At the r2SCAN meta-GGA level, an O atom (bonded to 2 In and 1 Ga; 1.57 Å from the defect) at interstitial H (charge -1; as a hydroxyl; nearest metals Ga at 2.3 Å, In at 2.4 Å, Ga at 2.4 Å, Ga at 2.6 Å and In at 3.0 Å) in InGaZnO4 in the amorphous state (remark: not checked against measurements; a learned potential made the glass; metals trap two of the electrons, and in HSE06 such forms are almost never as stable as charge +1; includes a lasting rearrangement of the glass; without the cell's charged background, about 0.2 eV higher per unit of positive charge; with the core hole its sign may differ) shows an initial-state O 1s binding-energy shift (relative to its element's mean in the defect-free film) of 0.43 eV and an initial-state O 1s binding-energy shift (relative to the same atom without the defect) of 0.43 eV.

At the HSE06-D3(BJ)//r2SCAN+rVV10 level, the reaction NH2* + aniline → NHPh* + NH3 (surface group's replacement) on α-cristobalite SiO2(101) functionalized with 4.9 NH2 groups per square nanometer (1.63 nm² supercell) (remark: not checked against measurements; the surface is metastable, as it has a lower form) shows an adsorption energy before reaction (negative if bound) of -0.78 eV, a reaction energy (from the separated reactants to the separated products) of -0.32 eV, a reaction energy (from the separated reactants to the adsorbed products, before desorption) of -0.76 eV and a desorption energy of the gaseous product of 0.44 eV.